Compound  Symmetry  System  Method  Remark  Result
(10-10) Zn₂AgAu₂Sr surface  P-3m1  3.9 Å thick film  DFT (LDA)  -  E_vac − EF 4.66 eV
MgAuAg3  Cmcm  (001) surface, 8.1 Å film  DFT-r2SCAN  -  near-Fermi-level density of states (DOS, window half-width ≈ 0.2 eV) 0.335 states/eV per atom
AlB2-type scandium diboride  P6/mmm  point defect F_B, sublattice concentration 1/16  mBEEF  doubtful: it includes the strain energy of another functional's geometry  ΔE_sub -0.12 eV
GaZnIrTi  F-43m  point defect Sn_Ga, sublattice concentration 1/8  DFT-HSE06  -  theoretical gap between the highest occupied and lowest unoccupied levels 0.000 eV
WGe2  -  (101) film, about 12 Å thick, with Al for the outermost Ge  DFT-PBEsol  -  average nearest-neighbor distance 2.612 Å; distance between the outermost atomic planes 11.13 Å; first-neighbor distance from a substitutional site to the film's host atoms 2.601 Å
(11-20) InZr₂N surface  R-3m  8.1 Å thick film  HSE12s  -  theoretical energy band gap 0.00 eV
stannite SnCdCu₂Te₄  -  point defect Se_Te, sublattice concentration 1/16  DFT-HSE06  doubtful: it includes the strain energy of another functional's geometry  ΔE_sub -0.20 eV
Rh4NiZnIn2  P4/mmm  neutral In-on-Zn antisite, 32-atom cell  PBEsol+DMFT  -  largest local d moment surviving at long times in the paramagnet 0.790 μ_B; maximum instantaneous local moment of a d shell 1.150 μ_B